Calculated properties

compound & case & functional & remark & energy of the highest occupied state of the initial slab, referenced to vacuum [eV] & lowest unoccupied level of the slab relative to the vacuum level before reaction [eV] & difference in outward supercell dipole between the transition state and the starting surface (TS minus surface) [e Å] \\
\hline
silylated a-SiO$_{2}$ (OSiMe3: 2.1 nm⁻², OH: 2.1 nm⁻²) & etch step (*O)3Si(OSi(CH3)3) + HF(g) + HF(g) → (*O)3SiF + HF(g) + Si(CH3)3(OH)(g) (HF replacing OSi(CH3)3, with a second HF as the proton's relay), at the Si atom initially coordinated to four O atoms at 1.59, 1.61, 1.65 and 1.65 Å, breaking the 1.59 Å bond, 1.45 nm² supercell & r²SCAN+rVV10 & one patch of a glass that a learned potential made; one site of one small amorphous model & -7.00 & -1.40 & 0.27 \\